Simulation summary

Crystal, Symmetry, System, Method, Remark, Result
O_i near the a-Al2O3/a-In3GaZn2O8 interface, -, "located 7.3 Å from interface 2 within a-In3GaZn2O8, at q = +2 bonded to 1 In + 1 O + 1 Zn, at q = -2 bonded to 2 In + 2 Zn", HSE, one site in one model; a metastable level; not converged with the cell's size; this method missed its lab check; includes rebonding, mass-weighted structural difference between the equilibrium geometries in charge states +2 and +1 5.7 amu^½ Å
tungsten, Im-3m, "atomic Cl adsorbate on the (110)-oriented surface, Cl adsorbed at the step of unreconstructed vicinal (5 4 -1), binding to 2 W on the terrace and 1 at the foot of the step, 11.6 Å wide terraces, one Cl every 8.2 Å along the [1-11] step direction", GGA-PBEsol, -, height relative to the unrelaxed step edge -0.35 Å; in-plane offset Δx from the unrelaxed step edge in the step-down direction 3.23 Å; minimum Cl-W distance 2.44 Å
α-cristobalite SiO2(101) with 4.9 single silanols per nm², -, "band of the O-H stretch of weakly hydrogen-bonded OH bonded to Si (the lower in wavenumber of 2 such; 4 modes per cell), 1.6 nm² cell", HSE06-D3(BJ), such values missed their lab check in r2SCAN+rVV10, intensity-weighted mean harmonic frequency 3776 cm⁻¹
an extra F atom in amorphous W2C, -, "in one cell, at the highest saddle of the easiest endless path, with nearby atoms W 1.98, W 2.07, W 2.11 Å away, without zero-point energy", r²SCAN, "not checked against measurements; the glass itself settled at a site, which makes this unsure; a most stable site has a host atom moved to another place, and a lower one may have been missed; the search's rougher settings may have chosen the wrong site or path; the chain of hops may not join up in DFT; for H in metallic glasses such barriers are mostly above the measured ones; a learned potential made the glass", Ea for diffusion 3.15 eV
amorphous Ga-Zn oxide (Ga:Zn = 2:1), -, "O atom (bonded to 2 Ga and 1 Zn; 2.92 Å from the defect) at an O vacancy holding one H (charge -1; as H on metal; the missing O was bonded to 3 Ga; nearest metals Ga at 1.5 Å, Ga at 1.7 Å, Ga at 2.1 Å, Zn at 3.6 Å and Ga at 3.6 Å)", r²SCAN, "not checked against measurements; a learned potential made the glass; metals trap two of the electrons; without the cell's charged background, about 0.2 eV higher per unit of positive charge; with the core hole its sign may differ", "initial-state O 1s core-level binding energy shift relative to the O average in the defect-free film -0.59 eV; O 1s binding energy shift without final-state effects, relative to the same atom in the absence of the defect -0.15 eV"
β-gallium(III) oxide, C2/m, "complex of the O vacancy and Al on the Ga site (V_O–Al_Ga), 3 Ga around the O site (mean 1.91 Å) and 6 O around the Ga site (mean 2.00 Å), M = 0 μ_B for charge +2, 1 μ_B for charge +1, charge +2 in its metastable form", r²SCAN, one charge is never the lowest (negative U); the pair isn't bound at some charges; this method missed its lab check, (+2/+1) double donor level above the valence band 2.21 eV; (+2/+1) double donor level below the conduction band 0.81 eV
Co(CH2CHCH2)(CO)3(g) + 3 H2O2(g) → Co(s) + 3 CO2(g) + 3 CO(g) + 11/2 H2(g), -, -, rev-vdW-DF2, "this method missed its lab check, putting depositions too far uphill", "reaction energy (electronic) -5.17 eV; free energy of reaction, ΔGr, at 200 °C and a partial pressure of 1 bar for each gas -10.75 eV; free energy of reaction, ΔGr, at 300 °C and a partial pressure of 1 bar for each gas -11.66 eV; free energy of reaction, ΔGr, at 400 °C and a partial pressure of 1 bar for each gas -12.58 eV"
HZO, Pc, "complex of Sc on the Hf site and Ga on the Hf site (Sc_Hf–Ga_Hf), polar orthorhombic phase, Hf and Zr in alternate (001) planes, charge -1, spin 1/2, about C1 symmetry, nucleus: O with 1 Hf at 2.03 Å, 1 Ga at 2.06 Å and 1 Zr at 2.15 Å, 2.52 Å from the atom with the most spin", DD-PBE0 on HSE06 geometries, this charge is never the stable one, isotropic ¹⁷O HFCC -17.2 MHz; anisotropic part b of the ¹⁷O hyperfine interaction (A∥ = a_iso + 2b) -17.1 MHz; ¹⁷O quadrupolar coupling constant CQ -2.06 MHz; local spin population from Voronoi analysis 0.099 electrons
a-Al2O3 on a-InGaZnO4, -, Zn atom (bonded to 4 O at 1.96 to 2.02 Å; 2.5 Å from the defect's centre; 3.9 Å into the amorphous InGaZnO4 from the interface) at an O vacancy with added H (charge +3; 1.6 Å into the amorphous InGaZnO4 from the interface) in a stack, r²SCAN ΔSCF on HSE06 geometries, atoms' shifts narrowly missed their lab check; one small model of the interface; includes a wider rearrangement of the stack; an unsure alignment; atoms move off their sites; the passivant doesn't stay bonded at the defect, defect-induced shift in the Zn 2p binding energy of the same atom 0.89 eV
gaseous Rh(acac)(C2H4), -, name: (acetylacetonato)(ethylene)rhodium, binary-encounter-Bethe (BEB) theory on G0W0 levels//ωB97X-D3(BJ), not checked against measurements, total cross section for ionization by electron impact at 8 eV 0.175 Å²; total cross section for ionization by electron impact at 10 eV 1.37 Å²; total cross section for ionization by electron impact at 12 eV 3.03 Å²; total cross section for ionization by electron impact at 15 eV 6.12 Å²; total cross section for ionization by electron impact at 20 eV 12.3 Å²; total cross section for ionization by electron impact at 30 eV 21.2 Å²
CH3CCHC(CH3)O adspecies on the Al termination of Ni2Al3(10-11), -, -, r²SCAN+rVV10//rev-vdW-DF2, the same calculation in rev-vdW-DF2 missed its lab check, "energy of formation from CH4(g), H2O(g) and H2(g) 3.56 eV"
tungsten semicarbide, P-31m, "interstitial Cl (Cl_i) diffusion, along the fastest diffusion direction, in the (001) plane", r²SCAN+rVV10 + harmonic transition-state theory on rescaled r²SCAN geometries and vibrations, "not checked against measurements; the barrier for three-dimensional diffusion is at rougher settings; most of the impurity would be trapped at vacancies, so a measured diffusivity would be lower; reaching this path from the most stable site may cost more", "base-10 logarithm of the diffusivity D (m²/s) at 100 °C -23.6; base-10 logarithm of the diffusivity D (m²/s) at 400 °C -16.0; base-10 logarithm of the diffusivity D (m²/s) at 800 °C -12.4; effective activation energy of diffusivity, −kB d(ln D)/d(1/T), at 400 °C 1.28 eV; log10 of the diffusion pre-exponential factor D0 (m²/s) at 400 °C -6.4"
formation of AlCl2* and Cl* from AlCl3* on the Al/Sc-terminated Al3Sc(111) slab with I preadsorbed at an areal density of 5.2 nm⁻², -, surface cell area 1.16 nm², optB88-vdW//rev-vdW-DF2, "the same calculation in rev-vdW-DF2 missed its lab check on clean surfaces' barriers; the saddle has no imaginary mode on a rigid slab; the layer rearranges into a higher form than its reference, and a lower one may exist; any barrier to entering the layer is left out", "apparent activation barrier, referenced to the gas-phase reactant -0.68 eV"
"polar ZrO2 (Pca2_1, No. 29) with 12.5% Al occupancy of the cation positions, the dopants grouped on adjoining sites and 3.12% of the O positions left empty to compensate", -, "supercell of Zr28Al4O62, σij = 0 for all components", HSE, -, one third of the trace of the static dielectric tensor at fixed strain 26.9; static dielectric constant along the long a axis at fixed strain 19.9; static dielectric tensor component ε22 at constant strain 25.8; static relative permittivity εr along the polar c-axis at constant strain 35.1
amorphous In-Ga-Zn oxide (In:Ga:Zn = 3:1:2), -, "O atom (bonded to 2 In, 1 Ga and 1 Zn; 2.71 Å from the defect) at interstitial H (charge +1; as a hydroxyl; nearest metals Zn at 2.4 Å, In at 2.5 Å, Zn at 2.7 Å, In at 2.8 Å and Ga at 2.8 Å)", r²SCAN, "not checked against measurements; a learned potential made the glass; without the cell's charged background, about 0.2 eV higher per unit of positive charge; with the core hole its sign may differ", "initial-state O 1s core-level binding energy shift relative to the O average in the defect-free film -0.07 eV; O 1s binding energy shift without final-state effects, relative to the same atom in the absence of the defect 0.10 eV"
amorphous In-Ga-O with In:Ga = 2:1, -, "In atom (bonded to 5 O; 3.60 Å from the defect) at interstitial H (charge -1; as a hydroxyl; nearest metals In at 2.8 Å, In at 2.8 Å, In at 3.0 Å, In at 3.0 Å and In at 3.2 Å)", r²SCAN, "such values missed their lab check, which had only other elements; a learned potential made the glass; metals trap two of the electrons, and in HSE06 such forms are almost never as stable as charge +1; includes a lasting rearrangement of the glass", ¹¹⁵In quadrupolar coupling constant C_Q 144 MHz; asymmetry parameter η of the electric field gradient tensor 0.75